Compound  Space group  Functional  Result
BaMgAg2Te2F2  P4mm  r2SCAN-L  hole eff. mass (directional harmonic avg.) 0.631 m_0
Mg2ZnO3  P-3m1  PBEsol  average electronic part of the relative permittivity 3.797; long-wavelength refractive index n∞ averaged over polarisation directions 1.948; birefringence n∥ − n⊥ relative to the optic axis -0.021